dissociation of Ta(NH3)I5* into Ta(NH3)I4* and I* on N-terminated ε-TaN(10-11)
functional: rev-vdW-DF2
length of the breaking Ta-I bond in the transition state: 3.56 angstrom
modulus of the imaginary harmonic frequency of the transition structure on a rigid slab: 32 cm^-1
net QTAIM charge on the adsorbate in the transition state: -0.82 e
zero-point energy correction to the forward activation energy: 0.00 eV